DFT results

Within PBE, neutral antisite Al on the In sublattice (Al(In)) in InAl3AsPSb2 (Pmm2) (32-site supercell, all Δμ = 0 relative to the elemental phases) is found to have a formation enthalpy of -0.4 eV.

Within r²SCAN, a neutral Li-on-Mg antisite in Li2Mg (Cmcm) (36-atom cell, Li-rich) is found to have a formation enthalpy of 0.0 eV.

Within LAK, a neutral O vacancy (V(O)) (site 4 of 4) in LaYTa2O8 (C2) (24-site supercell, all Δμ = 0 relative to the elemental phases) (remark: doubtful: it includes the strain energy of another functional's geometry) is found to have a formation enthalpy of 6.6 eV.

Within r²SCAN, a neutral Nb-on-W antisite in NbWSe2Te2 (P-6m2) (24-atom cell, from the pure elements) (remark: doubtful: it includes the strain energy of another functional's geometry) is found to have a formation enthalpy of -1.7 eV.

Within TPSS, a neutral Ta vacancy (V(Ta)) (4-fold site) in Ta5Si3 (Fmmm) (32-atom simulation cell, Si-rich chemical potentials) (remark: doubtful: it includes the strain energy of another functional's geometry) is found to have a formation enthalpy of 1.9 eV.

The neutral H interstitial (H(i)) in normal spinel Mg2SnO4 (Fd-3m) (28-site supercell, all Δμ = 0 relative to the elemental phases) was studied in MACE-MPA-0+D3(BJ) (machine-learned potential), where its formation enthalpy equals -0.2 eV.

A neutral N vacancy (V(N)) (next to 3 Mo and 3 W) in WMo3N4 (P-3m1) (32-site supercell, all Δμ = 0 relative to the elemental phases) was studied in SevenNet-0 (machine-learned potential), where its formation enthalpy equals 1.2 eV.

Neutral antisite Si on the Sn sublattice (Si(Sn)) in Sn2Si5Ge7 (Imm2) (28-site supercell, all Δμ = 0 relative to the elemental phases) was studied in LDA (remark: doubtful: it includes the strain energy of another functional's geometry), where its formation enthalpy equals 0.1 eV.

Within PBE, a neutral O vacancy (V(O)) (next to 1 Si and 2 Sn) in SnSiO4 (Cmmm) (biaxially strained by +1% in the (001) plane (tetragonal {001}), cell of 24 atoms, relative to the elemental phases) (remark: doubtful: it includes the strain energy of another functional's geometry) is found to have a formation enthalpy of 3.4 eV.

Within SevenNet-l3i5+D3(BJ) (machine-learned potential), the neutral O interstitial (O(i)) in InAlN2 (I-42d) (32-site supercell, all Δμ = 0 relative to the elemental phases) is found to have a formation enthalpy of 1.0 eV.

A neutral N vacancy (V(N)) (site 1 of 6) in GaAl2N3 (P3m1) (48-site supercell, all Δμ = 0 relative to the elemental phases) was studied in MACE-MPA-0+D3(BJ) (machine-learned potential), where its formation enthalpy equals 4.0 eV.

Neutral antisite Al on the Ga sublattice (Al(Ga)) (site 1 of 3) in Ga3AlO6 (Cm) (30-site supercell, all Δμ = 0 relative to the elemental phases) was studied in optB88-vdW (remark: doubtful: it includes the strain energy of another functional's geometry), where its formation enthalpy equals -3.3 eV.